Simulation summary

When Pb3Bi2Se6 [R-3m] is calculated with optB86b-vdW, the formation enthalpy is -0.48 eV per atom.